{"compound": "NbZr4N5", "space_group": "R-3m", "method": "PBEsol", "cell volume per atom [A^3/atom]": 11.5}
{"compound": "Nb2AsP", "space_group": "Imm2", "system": "-1% equibiaxial strain in (001)", "method": "AM05", "cell volume per atom [A^3/atom]": 16.2}